## 2H-MoS2 (P63/mmc), Se on S's site next to a vacancy of S, 2H polytype, at the measured lattice, charge 0, atom: S with 3 Mo at 2.36 to 2.37 Å, 3.2 Å from the defect
r2SCAN results
ground-state partial charge on sulfur from Bader analysis: -0.65 e
S Bader charge variation ΔQ with respect to the perfect lattice: -0.03 e

## zinc-blende ZnS (F-43m), Ge on Zn's site, charge +2
r2SCAN results
average Bader charge of 4 S atoms 2.3 Å from the defect center: -0.85 e
average Bader charge of 12 Zn atoms 3.9 Å from the defect center: 0.95 e